the reaction CH3OH* → CH3O* + H* on Mo(110) precovered with 10.7 F per nm² (1.12 nm² cell) was studied in rev-vdW-DF2 (remark: this method missed its lab check on clean surfaces' barriers; the layer rearranges into a lower form than its reference; the layer has a lower arrangement that the search missed; the barrier may be too high, as the path starts above the reactants' lowest state; counts from the reactant's rearranged layer; the top may be too high, as its layer is in a higher form than the reactant's), where its activation energy (Ea) relative to the adsorbed reactant state equals 0.74 eV.
Within RPBE//rev-vdW-DF2, the reaction cyclo[CCHCH(O)CH2CH2CH]* → cyclo[CCCH2CH2CH(O)CH]* + H* on Ru(0001) is found to have an activation energy (Ea) relative to the adsorbed reactant state of 0.58 eV.